First-principles data

According to r²SCAN+D3(BJ)-ATM, Ba2Si3O8 (P2_1) (+1.5% equibiaxial strain in (001), other strain components zero) has a strain energy E_s of 3.016 meV per atom and an average in-plane normal stress (+ tensile, − compressive) of 1.983 GPa.
At the SevenNet-0 (machine-learned potential) level, SrAgAsS4 (I-4) shows a cell volume per atom of 29.1 A^3/atom.
According to vdW-DF3-opt2, double perovskite Ba2CdWO6 has a ν_VRH of 0.307, a longitudinal wave speed c_L in a polycrystal of 5.261 km/s, a v_t (polycrystal) of 2.777 km/s and a Debye temperature Θ_D from the average sound velocity of 377.0 K.
According to PET-OMat-S (machine-learned potential), BaMoSbO6 (P312) (remark: without LO-TO splitting) has a highest phonon wavenumber at q = 0 (without LO–TO splitting) of 684 1/cm.
At the MACE-MPA-0 (machine-learned potential) level, Pb3CdSe4 (lead cadmium selenide) (P4/mmm) shows a ΔH_f of -0.53 eV/atom.
According to OFR2, Sr2Pt4AgSb3 (P-4m2) (-4.5% uniaxial strain along [001], other dimensions held) (remark: doubtful) has a D(E) averaged from about 0.2 eV below to about 0.2 eV above E_F of 0.361 states/eV per atom.
At the DFT (PBEsol) level, ZrTa2C3 (zirconium tantalum carbide) (I4/mmm) shows a cell volume per atom of 11.5 A^3/atom.
At the r2SCAN meta-GGA level, Cs2NiCl5 (cesium nickel chloride) (P4/mmm) (remark: doubtful) shows an electron effective mass of 3.38 m₀.
At the SCAN level, LuAgS2 (lutetium silver sulfide) (I4_1md) (at 3 gigapascals) shows a calculated band-gap energy of 1.24 eV.
According to PET-OMat-S (machine-learned potential), TaVCo4Mo2 intermetallic (P-4m2) has a Hill-averaged shear modulus G_H of 53.58 GPa, an isotropic Young's modulus in the Voigt–Reuss–Hill (VRH) scheme of 147.3 GPa, an elastic tensor component C11 of 287.9 GPa, an elastic tensor component C12 of 112.4 GPa, an elastic tensor component C13 of 185.8 GPa and an elastic tensor component C33 of 225.4 GPa.
According to HSE06 hybrid DFT, NpSi3 (neptunium silicide) (P4/mmm) (under biaxial strain of +2.4% in the (001) plane) has a cell volume per atom of 17.3 A^3/atom.
At the SCAN level, body-centered cubic Ar shows an electron effective mass of 0.62 m₀. Experimentally, Ar (solid, Fm-3m) has an electron mass of 0.5 m_e (from Wannier series of Xe impurity, impurity exciton spectra).